Calculated properties

HSE03 run on Fe3As (P63/mmc), (0001) surface, 4.2 Å film finished: computed band-gap energy = 0.00 eV
DFT-HSE06 run on Li2BaCaP2 (C2/m) finished: computed band-gap energy = 1.29 eV
MS0 run on Ag2SnSe3 (Fdd2), (010) face, 6.4-Å-thick slab finished: computed band-gap energy = 0.16 eV; vs experiment: bulk Ag2SnSe3 (phase not stated): band gap = 0.81 eV (293 K, photoelectric measurements)
DFT-PBEsol run on Al7InP8 (P-3m1) finished: computed band-gap energy = 0.00 eV